- ZnInGaO4 (indium gallium zinc oxide) (Cmcm): r2SCAN shifted to the HSE06 gap static refractive index n(0) 1.92, high-frequency dielectric constant 3.70, refractive index at 589 nm 1.97, Δn (long-wavelength limit) 0.044, optical anisotropy Δn (589 nm) 0.032, Abbe coefficient 21 [experiment: ZnInGaO4 (phase not stated): electronic permittivity = 3.6]
- Bi2TeS2 (R-3m): r2SCAN shifted to the HSE06 gap + SOC static refractive index n(0) 4.55, high-frequency dielectric constant 20.7, refractive index at 589 nm 5.20, Δn (long-wavelength limit) 0.555, optical anisotropy Δn (589 nm) 0.188, absorption threshold for vertical transitions at α = 1 μm⁻¹ 0.74 eV
- (H3O)2ZrF6 (C2/c): r2SCAN+rVV10 shifted to the HSE06 gap static refractive index n(0) 1.49, high-frequency dielectric constant 2.21, refractive index at 589 nm 1.49, Δn (long-wavelength limit) 0.058, optical anisotropy Δn (589 nm) 0.059, Abbe coefficient 90
- Cs2MgSnBr6 (Fm-3m): r2SCAN+rVV10 shifted to the HSE06 gap static refractive index n(0) 1.97, high-frequency dielectric constant 3.87, refractive index at 589 nm 2.05, Abbe coefficient 14, absorption threshold for vertical transitions at α = 1 μm⁻¹ 3.48 eV, computed energy difference ΔE (absorption onset minus band gap) 0.43 eV
- NaInW2O8 (sodium indium tungstate) (P2/c): r2SCAN shifted to the HSE06 gap static refractive index n(0) 2.07, high-frequency dielectric constant 4.28, refractive index at 589 nm 2.12, Δn (long-wavelength limit) 0.060, optical anisotropy Δn (589 nm) 0.064, Abbe coefficient 28
- K3TlCo2F9 (P-3m1): r2SCAN+U shifted to the HSE06 gap static refractive index n(0) 1.71, high-frequency dielectric constant 2.93, refractive index at 589 nm 1.77, Δn (long-wavelength limit) 0.072, optical anisotropy Δn (589 nm) 0.064, absorption threshold for vertical transitions at α = 1 μm⁻¹ 1.32 eV
- BiAlTeO6 (P312): r2SCAN shifted to the HSE06 gap + SOC static refractive index n(0) 2.05, high-frequency dielectric constant 4.19, refractive index at 589 nm 2.13, Δn (long-wavelength limit) 0.025, optical anisotropy Δn (589 nm) 0.034, Abbe coefficient 17
- Rb2SrSn2Te4 (C2/m): r2SCAN+rVV10 shifted to the HSE06 gap static refractive index n(0) 2.94, high-frequency dielectric constant 8.65, refractive index at 589 nm 2.85, Δn (long-wavelength limit) 0.727, optical anisotropy Δn (589 nm) 0.229, absorption threshold for vertical transitions at α = 1 μm⁻¹ 1.30 eV
- PbCoPaO5 (C2/c): r2SCAN+U shifted to the HSE06 gap static refractive index n(0) 2.17, high-frequency dielectric constant 4.70, refractive index at 589 nm 2.26, Δn (long-wavelength limit) 0.121, optical anisotropy Δn (589 nm) 0.135, Abbe coefficient 14
- C13H13F3O2 (P-1): r2SCAN+rVV10 shifted to the HSE06 gap static refractive index n(0) 1.65, high-frequency dielectric constant 2.73, refractive index at 589 nm 1.68, Δn (long-wavelength limit) 0.193, optical anisotropy Δn (589 nm) 0.213, Abbe coefficient 36
- PuF5 (I4/m): r2SCAN+rVV10 shifted to the HSE06 gap static refractive index n(0) 1.66, high-frequency dielectric constant 2.75, refractive index at 589 nm 1.68, Δn (long-wavelength limit) 0.163, optical anisotropy Δn (589 nm) 0.174, Abbe coefficient 42
- ordered SnI0.5Cl1.5 (C2/m): r2SCAN+rVV10 shifted to the HSE06 gap static refractive index n(0) 2.19, high-frequency dielectric constant 4.77, refractive index at 589 nm 2.30, Δn (long-wavelength limit) 0.176, optical anisotropy Δn (589 nm) 0.216, Abbe coefficient 13
- TlPaOS2 (P4/mmm): r2SCAN shifted to the HSE06 gap static refractive index n(0) 2.65, high-frequency dielectric constant 7.04, refractive index at 589 nm 3.02, Δn (long-wavelength limit) 0.328, optical anisotropy Δn (589 nm) 0.597, absorption threshold for vertical transitions at α = 1 μm⁻¹ 2.35 eV
- Ac6WO12 (R-3): r2SCAN shifted to the HSE06 gap static refractive index n(0) 2.01, high-frequency dielectric constant 4.04, refractive index at 589 nm 2.06, Δn (long-wavelength limit) 0.035, optical anisotropy Δn (589 nm) 0.039, Abbe coefficient 31
- LiAgPd2F8 (Cmmm): r2SCAN shifted to the HSE06 gap static refractive index n(0) 2.39, high-frequency dielectric constant 5.71, refractive index at 589 nm 2.41, Δn (long-wavelength limit) 0.510, optical anisotropy Δn (589 nm) 0.769, absorption threshold for vertical transitions at α = 1 μm⁻¹ 1.27 eV
- AgCu2F6 (P2_1/c): r2SCAN shifted to the HSE06 gap static refractive index n(0) 1.85, high-frequency dielectric constant 3.41, refractive index at 589 nm 1.99, Δn (long-wavelength limit) 0.227, optical anisotropy Δn (589 nm) 0.265, Abbe coefficient 4.8
- Ba3Bi4 (Fdd2): r2SCAN shifted to the HSE06 gap + SOC static refractive index n(0) 4.21, high-frequency dielectric constant 17.8, refractive index at 589 nm 2.89, Δn (long-wavelength limit) 0.797, optical anisotropy Δn (589 nm) 0.207, absorption threshold for vertical transitions at α = 1 μm⁻¹ 0.46 eV
- CsLiCeSe3 (P21/m): r2SCAN+rVV10 shifted to the HSE06 gap static refractive index n(0) 2.34, high-frequency dielectric constant 5.46, refractive index at 589 nm 2.97, Δn (long-wavelength limit) 0.267, optical anisotropy Δn (589 nm) 0.844, absorption threshold for vertical transitions at α = 1 μm⁻¹ 2.08 eV
- CdZnTiO4 (Cmcm): r2SCAN shifted to the HSE06 gap static refractive index n(0) 1.99, high-frequency dielectric constant 3.95, refractive index at 589 nm 2.03, Δn (long-wavelength limit) 0.086, optical anisotropy Δn (589 nm) 0.090, Abbe coefficient 32
- C14H14Cu2I2N4 (C2/c): r2SCAN+rVV10 shifted to the HSE06 gap static refractive index n(0) 1.98, high-frequency dielectric constant 3.92, refractive index at 589 nm 2.45, Δn (long-wavelength limit) 0.370, optical anisotropy Δn (589 nm) 0.849, absorption threshold for vertical transitions at α = 1 μm⁻¹ 2.11 eV
- RbYS4 (P4/nbm): r2SCAN shifted to the HSE06 gap static refractive index n(0) 2.30, high-frequency dielectric constant 5.27, refractive index at 589 nm 2.42, Δn (long-wavelength limit) 0.320, optical anisotropy Δn (589 nm) 0.377, absorption threshold for vertical transitions at α = 1 μm⁻¹ 3.21 eV
- RhAsP (P2_1/c): r2SCAN shifted to the HSE06 gap static refractive index n(0) 4.43, high-frequency dielectric constant 19.6, refractive index at 589 nm 4.89, Δn (long-wavelength limit) 0.235, optical anisotropy Δn (589 nm) 0.776, absorption threshold for vertical transitions at α = 1 μm⁻¹ 1.04 eV
- BaEuH2Br2 (P4mm): r2SCAN shifted to the HSE06 gap static refractive index n(0) 1.90, high-frequency dielectric constant 3.60, refractive index at 589 nm 1.95, Δn (long-wavelength limit) 0.004, optical anisotropy Δn (589 nm) 0.002, Abbe coefficient 23
- C16H20N2 (P21/c): r2SCAN+rVV10 shifted to the HSE06 gap static refractive index n(0) 1.78, high-frequency dielectric constant 3.18, refractive index at 589 nm 1.84, Δn (long-wavelength limit) 0.179, optical anisotropy Δn (589 nm) 0.210, Abbe coefficient 18